| crystal | case | theory | remark | result |
|---|---|---|---|---|
| the aqueous cleavage of the Hf-O bond of Hf(OH)3-OHf(OH)3 (a cluster model of HfO2) by two HF | 3 further explicit waters, etchant at 1 mol/L, its parts already together, an alternative to the lowest path found, a path on which the metal first binds the new group | PBE0-D3(BJ)/SMD//B3LYP-D4 | this method missed its lab check; the metal has fewer neighbors than in many solids, so may react far more easily than its film; the metal may hold too few waters; ωB97M-V's barriers on metals are below measured ones; forms with a further bridge, which can be much lower, were left out | Gibbs energy barrier at 25 °C (largest rise from the reactants or any minimum reached first) 53.7 kJ/mol |
| hydrolytic Si–C scission aided by NH3(aq) in the Si(OH)F2-CH3 cluster representing a low-k SiCOH dielectric | microsolvated by 3 extra waters, 1 mol/L etchant, associative route | LC-ωPBE-D3(BJ)/SMD//B3LYP-D4 | this method missed its lab check | Gibbs energy barrier at 25 °C (largest rise from the reactants or any minimum reached first) 146.7 kJ/mol; log10 of the Eyring rate per bond in s⁻¹ (25 °C, 1 mol/L of etchant) -12.9 |
| the aqueous cleavage of the Si-As bond of SiH2(OH)-AsH2 (a cluster model of arsenic-doped silicon) by water (helped by H3PO4) | 3 further explicit waters, etchant at 1 mol/L, direct path with no adduct | r2SCAN-D4/SMD//B3LYP-D4 | this method missed its lab check | Gibbs energy barrier at 25 °C (largest rise from the reactants or any minimum reached first) 66.8 kJ/mol; log10 of the Eyring rate per bond in s⁻¹ (25 °C, 1 mol/L of etchant) 1.1 |
| the aqueous cleavage of the Si-N bond of Si(NHSiH3)3-NH2 (a cluster model of silicon nitride) by water (helped by H2PO4⁻) | 3 further explicit waters, etchant at 1 mol/L, an alternative to the lowest path found, associative path | r2SCAN-D4/SMD//B3LYP-D4 | this method missed its lab check; ωB97M-V's Si-N barriers are far below those from measured etch rates | Gibbs energy barrier at 25 °C (largest rise from the reactants or any minimum reached first) 48.0 kJ/mol |